DFT results

The point defect Sb_Ge in Ge2Se3SnY6 (space group P-1, #2) (1 in 6) was studied in r²SCAN+SOC, where its density of states within about 0.4 eV of the Fermi energy equals 0.188 states/eV per atom.
Within DFT (PBEsol), Nb substituting for Zr in AlB2-type ZrB2 (space group P6/mmm) (1 in 8) is found to have a density of states within about 0.4 eV of the Fermi energy of 0.147 states/eV per atom.
Al2As5In3 (space group C2/m, #12) was studied in DFT-LDA, where its density of states within about 0.4 eV of the Fermi energy equals 0.466 states/eV per atom.
Within r²SCAN+SOC, La4Mg3Zn (space group P4/mmm, #123) is found to have a density of states within about 0.4 eV of the Fermi energy of 0.959 states/eV per atom.
Within vdW-DF-C09, a neutral Au vacancy (next to 7 Au, 3 In and 2 Pd) in PdAu4In (space group C2/m) (36-atom cell) is found to have a density of states within about 0.4 eV of the Fermi energy of 0.321 states/eV per atom.
Within HISS, the point defect Te_i^0 in Se3Te4Y8Zn (space group R-3m, #166) (32-atom cell) is found to have a density of states within about 0.4 eV of the Fermi energy of 0.374 states/eV per atom.
Within DFT (PBEsol), a neutral Ni vacancy in Ru2NiCuAl2 (space group P4mm) (24-atom cell) is found to have a density of states within about 0.4 eV of the Fermi energy of 0.910 states/eV per atom.
FeNi7 (space group P4/mmm, #123) was studied in r²SCAN+rVV10, where its density of states within about 0.4 eV of the Fermi energy equals 0.943 states/eV per atom, its spin polarization near the Fermi level equals -69.84 % and its maximum local spin moment equals 3.158 Bohr magnetons.
The point defect Ti_Sc^0 (site 3 of 5) in In3Sc12Ti (space group P4/mmm, #123) (32-atom cell) was studied in HSE06 hybrid DFT, where its density of states within about 0.4 eV of the Fermi energy equals 1.050 states/eV per atom.
Ga substituting for Zn in Ti2Pt3Zn2 (space group R-3m) (1 in 8) was studied in DFT (PBEsol), where its density of states within about 0.4 eV of the Fermi energy equals 0.588 states/eV per atom.
Neutral antisite vanadium on the Rh sublattice (site 3 of 3) in Rh5V3 (space group Amm2, #38) (32-atom cell) was studied in HSE06 hybrid DFT (remark: doubtful: a missing or small moment may come from starting with too little spin, or none), where its density of states within about 0.4 eV of the Fermi energy equals 0.700 states/eV per atom.
Within DFT (PBEsol), the point defect V_Zn^0 (site 1 of 2) in BaSrZn2 (space group R3m, #160) (28-atom cell) is found to have a density of states within about 0.4 eV of the Fermi energy of 0.979 states/eV per atom.
Within TM, the point defect V_P^0 in InPPt4 (space group P4/mmm, #123) (24-atom cell) is found to have a density of states within about 0.4 eV of the Fermi energy of 0.433 states/eV per atom.
Within r²SCAN+SOC, Mo6SnSe8 (space group R-3) is found to have a density of states within about 0.4 eV of the Fermi energy of 0.431 states/eV per atom.
The point defect Mg_Sn in BiLa6Sn (space group P4/mmm, #123) (1 in 4) was studied in r²SCAN+SOC, where its density of states within about 0.4 eV of the Fermi energy equals 1.194 states/eV per atom.
TiZr2TaSe8 (space group C2/m) was studied in MS1, where its density of states within about 0.4 eV of the Fermi energy equals 0.336 states/eV per atom.